Calculated properties

At the HSE level, N substituting for O (site 3 of 3) in α-CdSO4 (Pmn21) (1 in 16) (remark: doubtful) shows a calculated widest gap near the Fermi level of 2.612 eV.

According to PET-OMAD-S (machine-learned potential), HfGeSi4N8 (No. 160) has a shear modulus (Hill average) of 178.0 GPa, a Young's modulus (Hill average) of 433.6 GPa, an elastic constant C11 of 527.6 GPa, an elastic constant C12 of 137.3 GPa, an elastic constant C13 of 116.6 GPa and an elastic constant C33 of 509.4 GPa.

At the PET-OMAD-S (machine-learned potential) level, the (100) surface of ZrSiTe (P4/nmm) (14.9 Å film) shows a surface energy of 1.48 J/m2.

At the GGA-PBEsol level, SrBa3S6 (No. 44) shows a mean electron mass of 0.60 m_e.

According to PET-MAD-S 1.6 (machine-learned potential), neutral N at an interstitial site in auricupride (Cu3Au) (Au-rich limit, 32-atom supercell) has a defect formation energy of 1.50 eV.

According to PBE+D3(BJ), a nanosheet of Sn3Se2S4 (No. 2) (layer count 1) has an electron affinity of 5.17 eV.

According to GGA-PBE, Al3AsSb2 (No. 115) has a calculated widest gap near the Fermi level of 0.750 eV and a calculated gap between filled and empty levels of 0.750 eV.

According to LDA, Ge incorporated on the P sublattice in Al2NP (No. 156) (site fraction 1/9) (remark: doubtful: it includes the strain energy of another functional's geometry) has a substitution energy of 2.16 eV.